formula; symmetry; method; lowest optical phonon at the zone centre (negative if imaginary) [cm⁻¹]
SrAg4CdO4; C2; MACE-MPA-0 (machine-learned potential); 39.25